* tetragonal ordered Hf0.5Zr0.5Si (P4/mmm, tetragonal), (110) facet, 10.6 Å film: DFT (PBEsol) surface energy 1.18 J/m2
* orthorhombic LaN2OTa (Fmm2, orthorhombic), Ge atom occupying a N lattice site (GeN) (4-fold site), 1 in 12: r2SCAN meta-GGA substitution energy 5.64 eV
* orthorhombic Ga5Rh6Sc (Cmmm, orthorhombic), (010) facet, 12.8 Å film: HSE06 hybrid DFT (remark: doubtful: it includes the strain energy of another functional's geometry) surface energy 1.59 J/m2
* monoclinic RhTa (P2/m, monoclinic), (001) facet, 18.1 Å film: PET-MAD-S 1.6 (machine-learned potential) surface energy 2.30 J/m2